Computed values

When orthorhombic Sn₂Zn₂La₃ [Immm] is calculated with r2SCAN, the d(log moment)/d(log volume) is -1.61 and the bulk modulus −V(∂P/∂V) is 57.9 GPa.
When tetragonal Pd₅MnSb [P4/mmm] is calculated with r2SCAN, the mean Bader basin volume V_Bader of Mn is 11.2 Å^3, the mean Bader basin volume V_Bader of Pd is 17.4 Å^3 and the mean Bader basin volume V_Bader of Sb is 18.2 Å^3.